## silicon (100) surface (2×1) whose dimers each carry one hydrogen atom and one OH group, with all the groups on the same side of the row, O atom (in C3HCoNO4; bonded to N, and to Si of the surface) of reacted Co(CO)3(NO) (turned into C3HCoNO4 (with H from the slab, on Si)), coverage 0.85 per nm²
r2SCAN+rVV10 results
remark: the surface is metastable, as it has a lower form; other products may be lower
internuclear distance of the oxygen-nitrogen bond: 1.43 Å
r(O_ads–Si_surf): 1.70 Å
z − z(top heavy atom of the adsorbate-free surface): -0.3 Å